r²SCAN+rVV10 predicts that LaNiGa (P63/mmc, #194) has an average DOS within approximately ±0.4 eV of the Fermi level of 0.884 states/eV per atom.
r²SCAN+D3(BJ) predicts that a neutral Y vacancy (next to 2 As, 3 Bi and 1 Sb) in Y6As2SbBi3 (P-1) (36-atom cell) has an average DOS within approximately ±0.4 eV of the Fermi level of 0.259 states/eV per atom.
DFT (PBEsol) gives Ti2CAs (R-3m, #166) an average DOS within approximately ±0.4 eV of the Fermi level of 0.642 states/eV per atom.
DFT-LDA predicts that a substitutional selenium impurity at the tellurium site (3-fold site) in delta-Sb2Te (doped with 16.7% selenium) (remark: doubtful) has an average DOS within approximately ±0.4 eV of the Fermi level of 0.169 states/eV per atom.
HSEsol predicts that neutral interstitial germanium in La2Pd3Ge5 (C2/c, #15) (40-atom supercell) has an average DOS within approximately ±0.4 eV of the Fermi level of 0.275 states/eV per atom.
HSE06 hybrid DFT predicts that a neutral Y vacancy (site 1 of 5) in La3Y12Sc (P4/mmm) (32-atom cell) has an average DOS within approximately ±0.4 eV of the Fermi level of 1.364 states/eV per atom.
HSEsol predicts that Mg8PdAu2 (Immm, #71) has an average DOS within approximately ±0.4 eV of the Fermi level of 0.292 states/eV per atom.
r2SCAN meta-GGA predicts that a neutral hafnium-on-aluminum antisite defect (site 2 of 4) in Sc3HfAl8 (Cm, #8) (36-atom supercell) has an average DOS within approximately ±0.4 eV of the Fermi level of 0.533 states/eV per atom.
HISS gives a neutral vacant iron site in Fe3Al2Si (P63/mmc, #194) (36-atom supercell) an average DOS within approximately ±0.4 eV of the Fermi level of 0.245 states/eV per atom, a spin polarization around the Fermi energy of -17.64 %, a cell spin magnetic moment of 36.44 μB and a maximum spin magnetic moment on a single atom of 2.600 μB.
HSE06 hybrid DFT predicts that a neutral Ti interstitial in HfTiN (P3m1) (27-atom cell) has an average DOS within approximately ±0.4 eV of the Fermi level of 0.318 states/eV per atom.
HSE12s gives a neutral O interstitial in Mg2Ru2P (C2/m) (30-atom cell) an average DOS within approximately ±0.4 eV of the Fermi level of 0.298 states/eV per atom.
r2SCAN meta-GGA gives a substitutional manganese impurity at the nickel site in D011 nickel trialuminide (site fraction 1/8) an average DOS within approximately ±0.4 eV of the Fermi level of 0.327 states/eV per atom.
DFT-LDA predicts that HfZr3O (Pm-3m, #221) has an average DOS within approximately ±0.4 eV of the Fermi level of 0.870 states/eV per atom.
HSE06 hybrid DFT predicts that a substitutional germanium impurity at the tin site in La2Pt3Al4Sn (P-4m2, #115) (site fraction 1/4) has an average DOS within approximately ±0.4 eV of the Fermi level of 0.477 states/eV per atom.
HSE06 hybrid DFT gives neutral interstitial scandium in Sc4Sb3Se (Cmmm, #65) (32-atom supercell) an average DOS within approximately ±0.4 eV of the Fermi level of 0.318 states/eV per atom.
optB88-vdW predicts that Ca2Pt4ZnSi3 (P-4m2, #115) has an average DOS within approximately ±0.4 eV of the Fermi level of 0.512 states/eV per atom.
DFT (PBEsol) predicts that a neutral vacant cadmium site in CdPd3O4 (Pm-3n, #223) (32-atom supercell) has an average DOS within approximately ±0.4 eV of the Fermi level of 0.299 states/eV per atom.
r²SCAN+SOC gives a substitutional lead impurity at the ruthenium site in L12 NbRu3 (site fraction 1/24) an average DOS within approximately ±0.4 eV of the Fermi level of 0.980 states/eV per atom.
DFT-LDA gives AlB2-type yttrium diboride an average DOS within approximately ±0.4 eV of the Fermi level of 0.365 states/eV per atom.
MS0 predicts that RuCo2Cu (R3m, #160) has an average DOS within approximately ±0.4 eV of the Fermi level of 0.875 states/eV per atom, a spin polarization around the Fermi energy of -11.10 % and a maximum spin magnetic moment on a single atom of 1.789 μB.
GAM predicts that Ti3MnPt12 (P4/mmm, #123) has an average DOS within approximately ±0.4 eV of the Fermi level of 0.504 states/eV per atom, a spin polarization around the Fermi energy of 9.24 % and a maximum spin magnetic moment on a single atom of 4.068 μB.
DFT-LDA gives La3Pd (Cmcm, #63) an average DOS within approximately ±0.4 eV of the Fermi level of 1.383 states/eV per atom.
HSE06 hybrid DFT predicts that a neutral Nb-on-Ta antisite in TiTa2NbC4 (P4/mmm) (32-atom cell) has an average DOS within approximately ±0.4 eV of the Fermi level of 0.263 states/eV per atom.
DFT (PBEsol) gives a neutral Ru vacancy in ScRu2P2 (I4/mmm) (25-atom cell) an average DOS within approximately ±0.4 eV of the Fermi level of 0.431 states/eV per atom.